[r2SCAN meta-GGA] L21 AlFeCo₂, (110) plane strained biaxially by +2.4%: average volume per atom = 11.7 Å3/atom
[r2SCAN+SOC] InPt₂Zr in P4/mmm (remark: doubtful: it includes the strain energy of another functional's geometry): E − E(Fm-3m ordering) = 148.0 meV/atom
[r2SCAN meta-GGA] AgLa₄Se₇ in C2/m: E_f = -1.89 eV/atom
[DFT (PBEsol)] Zn2Cd3S3Te2 in R3m: lowest zone-center optical phonon frequency (negative if imaginary) = 24.68 cm-1
[r2SCAN+SOC] Sc6Ru3Rh2 in Immm: density of states within about 0.4 eV of the Fermi energy = 0.547 states/eV per atom
[DFT (PBEsol)] Pt₂Mo₂TiTa₃ in I4mm: E_f = -0.44 eV/atom
[LDA (VWN)] VZrS2Se2 in P-3m1, at 1 GPa: magnetization M = 0.14 μ_B/atom
[PET-OMat-S (machine-learned potential)] CrMo₂W₂C₅ in Amm2: Hill shear modulus = 245.3 GPa, Young's modulus (Voigt–Reuss–Hill average) = 597.1 GPa, Poisson's ratio (Hill) = 0.217, polycrystalline P-wave velocity = 7.828 km s⁻¹, transverse wave speed c_T in a polycrystalline solid = 4.706 km s⁻¹, θ_D^el = 717.7 K
[MACE-MPA-0 (machine-learned potential)] Ti2Fe2Ir2AlGa in P-4m2: elastic stiffness constant C44 = 115.8 GPa, Poisson's ratio (Hill) = 0.297, polycrystalline P-wave velocity = 5.549 km s⁻¹, transverse wave speed c_T in a polycrystalline solid = 2.979 km s⁻¹, θ_D^el = 415.6 K
[HSE06 hybrid DFT] wurtzite CdTe in P6₃mc, [0001]–[11-20] shear strain: +1.5%: mean nearest-neighbour distance = 2.839 angstrom, smallest first-neighbour distance of tellurium = 2.839 angstrom, maximum distance from Te to its first-shell neighbors = 2.846 angstrom
[MN15-L] SnAs2Se2Te2 in I-4m2, on the lattice of SnSb2Se2Te2: calculated band gap = 0.00 eV
[rSCAN] SnLa₄Se₃ in I4/mmm, under uniaxial strain of -2.25% in the [110] direction: density of states within about 0.2 eV of the Fermi energy = 0.430 states/eV per atom
[r2SCAN meta-GGA] Zn₂NiIr₂MnTa₂ in P-4m2: calculated band gap = 0.00 eV
[r2SCAN meta-GGA] LaNi2N4 in I41/a: E_f = 0.24 eV/atom
[HSEsol] SnFeAg₂S₄ in Fmm2, (001) plane strained biaxially by +1%: calculated band gap = 1.35 eV
[rMGGAC] C₇H₅IO₂ in P2₁: m_e* = 4.12 m₀
[MS1] LaNaK₂F₆ in P4/mbm: E_f = -3.26 eV/atom
[r2SCAN+D4] C₃H₆N₈ in P-1, (001) plane strained biaxially by -1% (remark: doubtful): direction-averaged hole mass m_h (harmonic mean) = 2.629 m₀
[r2SCAN meta-GGA] B₅N₃As₂ in Cm, (001) plane strained biaxially by +2%: strain energy per atom = 10.30 meV/atom, average in-plane stress (tensile positive) = 9.347 GPa
[vdW-DF] W₂SnS₈ in P-3m1 (remark: doubtful: it includes the strain energy of another functional's geometry): E_f = -0.39 eV/atom
[PET-OMat-S (machine-learned potential)] Ga3AlBSb5 in R3m: average volume per atom = 27.7 Å3/atom
[TASK] CS14 in R-3m, at 0.5 GPa: calculated smallest direct gap = 3.329 eV
[r2SCAN meta-GGA] ordered Ag₂Te₀.₅Se₂.₅ in I4/m: spectral reflectance at 589 nm = 53.18 %, n(589 nm) = 2.934, optical extinction coefficient at a wavelength of 589 nm = 3.097, n(193 nm) = 1.111, optical extinction coefficient at a wavelength of 193 nm = 1.590
[DFT (PBEsol)] Zn₃Li₄ in I4/mmm: E_f = -0.11 eV/atom